DFT results

PBEsol+DMFT gives the Pt-Pd compound Pt₂Pd₃ [I4/mmm] a largest lasting moment of a d shell in the paramagnet of 0.103 μB, a largest instantaneous moment of a d shell of 0.784 μB and a mass enhancement of the quasiparticles of 1.091.
DFT-r2SCAN predicts that the thallium magnesium bismuth bromide TlMgBiBr₆ [P312] (remark: without LO-TO splitting) has a top optical phonon of 226 cm⁻¹.
r²SCAN+D3(BJ) predicts that Hf2SiGeO8 [I-4m2] has a mean electronic relative permittivity of 3.833, a long-wavelength refractive index (mean over directions) of 1.958 and a birefringence (extraordinary less ordinary index) of 0.076.
rVV10 predicts that NbPtS₂Se₂ [P3̄m1] has a density of states within about 0.2 eV of the Fermi level of 0.524 states/eV per atom, a shear modulus (Hill average) of 23.59 GPa, a Young's modulus (Hill average) of 60.01 GPa, an elastic constant C11 of 127.0 GPa, an elastic constant C12 of 38.86 GPa and an elastic constant C13 of 22.22 GPa.
DFT-r2SCAN gives CdAlGaSe₃Te [P1] a static permittivity of 9.5.
HSE12s predicts that Cs₂PbCl₂At₂ [I4/mmm] (under 6 GPa pressure) has a theoretical smallest direct gap of 2.405 eV.
DFT-r2SCAN predicts that ordered Ba₀.₅Sr₀.₅NbO₃ [Fm3̄m] (under 5 GPa pressure) has a lowest optical phonon at the zone centre (negative if imaginary) of 77.85 cm⁻¹.
DFT-r2SCAN predicts that the lithium vanadium telluride Li₃VTe₄ [P4̄3m] has a theoretical band gap of 1.12 eV.
PET-OMat-S (machine-learned potential) gives the Y-Mn-Zn compound YMn₂Zn [R3m] a lowest optical phonon at the zone centre (negative if imaginary) of 119.4 cm⁻¹.
LDA+U predicts that the palladium nickel fluoride PdNiF₆ [R3̄] has a net moment of 0.25 μB per atom. Experimentally, it has a saturation moment per atom of 0.177 μB (LiSbF6 type, 4.2 K, magnetization vs 1/H).
DFT-r2SCAN gives the calcium bismuth oxide CaBi₂O₄ [C2/m] a volume of 17.3 Å³ per atom.
BEEF-vdW predicts that CaCu [Cmcm] (on the lattice of SrCu) has a density of states within about 0.2 eV of the Fermi level of 0.587 states/eV per atom and a mean Fermi velocity of 5.284 10⁵ m/s.
r²SCAN-L gives Nb2Ga [P-62m] (on the lattice of Nb2Si) a density of states within about 0.2 eV of the Fermi level of 0.628 states/eV per atom.
DFT-r2SCAN predicts that ordered Cd₀.₅Zn₀.₅Te [R3m] (sheared by +2.25% between the [11̄00] and [0001] axes) has an energy relative to the unstrained cell of 0.741 meV/atom and a shear stress of 0.351 GPa.
DFT-PBEsol predicts that MgLi4P2 [P42/mnm] has a hole mass (harmonic mean over directions) of 0.417 m_e.
DFT-PBEsol predicts that half-Heusler ScNiBi [F-43m] (remark: without LO-TO splitting) has a top optical phonon of 224 cm⁻¹.
EAM (force field) gives the Ag-Cu compound Ag₅Cu [Pmmm] a lowest optical phonon at the zone centre (negative if imaginary) of 47.58 cm⁻¹.
DFT-HSE06 predicts that the lanthanum gold germanide La₂AuGe [Fm3̄m] (remark: without LO-TO splitting) has a top optical phonon of 117 cm⁻¹.
PBEsol+SOC gives LaSi2Al2 [I4/mmm] (on the lattice of LaGa2Al2) a density of states within about 0.2 eV of the Fermi level of 0.548 states/eV per atom.
PBEsol+DMFT predicts that ordered VW₀.₅Mo₀.₅ [Fm3̄m] (fixed Ta₂WMo cell) has a largest lasting moment of a d shell in the paramagnet of 0.203 μB, a largest instantaneous moment of a d shell of 1.848 μB and a mass enhancement of the quasiparticles of 1.185.
DFT-r2SCAN gives PbCd₃Se₃Te [Pmm2] (biaxial ε_∥ = -3%, (010) plane) a theoretical band gap of 1.65 eV.
TM gives the scandium tantalum phosphide ScTaP₂ [R3̄m] an energy of formation of -1.08 eV per atom.
AM05 predicts that the sodium lanthanum thallium telluride NaLa₂TlTe₄ [P2/m] has a volume of 35.8 Å³ per atom.
WC gives Pt2Rh3Au4 [Fmm2] a spin polarisation near the Fermi level of -11.05 % and a largest spin moment on one atom of 0.507 μB.
r²SCAN+rVV10 predicts that the hafnium tin niobium selenide Hf₂SnNbSe₈ [P3m1] has a volume of 24.7 Å³ per atom.
DFT-r2SCAN predicts that the indium gallium aluminum antimonide InGa₃Al₂Sb₆ [C222] has a density of 5.107 g/cm³, a mean distance to the nearest neighbour of 2.675 Å, a lattice constant a of 6.226 Å, a lattice constant b of 18.62 Å, a lattice constant c of 6.216 Å and a mean distance from the Sb site to its 4 nearest neighbours of 2.693 Å.
DFT-r2SCAN predicts that wurtzite beryllium oxide [P6₃mc] (uniaxial [11̄00] strain of +2.4%) has a mean transverse strain of -0.428 %.
MGGAC gives HfSi₂GeO₈ [Cmm2] a hole mass (harmonic mean over directions) of 1.702 m_e.
DFT-r2SCAN predicts that the Ni-Au-Li compound NiAu₄Li [P4/mmm] has an energy of formation of -0.14 eV per atom.
DFT-r2SCAN gives GaAl5P6 [Pmm2] (remark: without LO-TO splitting) a top optical phonon of 465 cm⁻¹.
DFT-HSE06 gives ZrNi2Cu3 [Cmmm] a volume of 13.3 Å³ per atom.
BLYP predicts that ordered Ga₀.₅Al₀.₅BN₂ [R3m] has an energy of formation of -0.67 eV per atom.